delta-HAlO2 [Pmn2_1, No. 31], +3% equibiaxial strain in (001), other strain components zero; GGA-PBEsol; energy relative to the unstrained cell: 16.28 meV/atom; mean in-plane stress, positive in tension: 11.89 GPa
hcp Li [P63/mmc], +1.5% uniaxial strain along [0001]; r²SCAN (remark: doubtful: the k-mesh, or the interpolation on it, may be too coarse); energy relative to the unstrained cell: 0.248 meV/atom; uniaxial stress, positive in tension: 0.483 GPa
CuAu-ordered GaAlN2 [P-4m2], +0.8% biaxial strain in the (001) plane; PET-OMat-S (machine-learned potential); energy relative to the unstrained cell: 1.212 meV/atom; mean in-plane stress, positive in tension: 2.151 GPa
SnSi3 [P3m1], +2% biaxial strain in the (0001) plane, other dimensions held; LAK; energy relative to the unstrained cell: 10.95 meV/atom; mean in-plane stress, positive in tension: 3.508 GPa
Al1 N1, +3% strain along [1-100], no Poisson relaxation; MEAM (force field); energy relative to the unstrained cell: 9.039 meV/atom; uniaxial stress, positive in tension: 8.862 GPa
ordered Ge0.5Si0.5C [R3m, No. 160], biaxially strained by +2% in the (0001) plane; optB88-vdW; energy relative to the unstrained cell: 13.08 meV/atom; mean in-plane stress, positive in tension: 8.428 GPa
cubic BAs [F-43m, No. 216], uniaxially strained by -0.75% along [110]; optB88-vdW; energy relative to the unstrained cell: 0.725 meV/atom; uniaxial stress, positive in tension: -2.203 GPa
A15 Nb3Sb, uniaxially strained by -3.6% along [001]; r²SCAN; energy relative to the unstrained cell: 22.29 meV/atom; uniaxial stress, positive in tension: -11.08 GPa
Pt1 S1 [P4_2/mmc, No. 131], uniaxially strained by -1.5% along [001]; LDA; energy relative to the unstrained cell: 2.574 meV/atom; uniaxial stress, positive in tension: -2.996 GPa
cubic AlP, +2% strain along [111], no Poisson relaxation; GFN1-xTB (tight binding); energy relative to the unstrained cell: 3.404 meV/atom; uniaxial stress, positive in tension: 2.504 GPa
löllingite-type RuAs2, biaxially strained by -2.25% in the (100) plane; PET-OMat-S (machine-learned potential); energy relative to the unstrained cell: 11.80 meV/atom; mean in-plane stress, positive in tension: -5.278 GPa
MgZn2O3 [I-4m2], +2% biaxial strain in the (100) plane; GGA-PBEsol; energy relative to the unstrained cell: 6.255 meV/atom; mean in-plane stress, positive in tension: 4.399 GPa
Ga1 P1, biaxially strained by -2.4% in the (001) plane; GFN1-xTB (tight binding); energy relative to the unstrained cell: 9.146 meV/atom; mean in-plane stress, positive in tension: -2.805 GPa
rock-salt ZrC [Fm-3m], +1.5% biaxial strain in the (001) plane; r²SCAN; energy relative to the unstrained cell: 9.237 meV/atom; mean in-plane stress, positive in tension: 7.284 GPa
bcc Ta, biaxially strained by +0.5% in the (001) plane; CHGNet 0.3.0 (machine-learned potential); energy relative to the unstrained cell: 0.322 meV/atom; mean in-plane stress, positive in tension: 0.569 GPa
Be1 Se2 Zn1 [R3m, No. 160], +1.5% equibiaxial strain in (0001), other strain components zero; PET-OMAD-S (machine-learned potential); energy relative to the unstrained cell: 4.370 meV/atom; mean in-plane stress, positive in tension: 2.312 GPa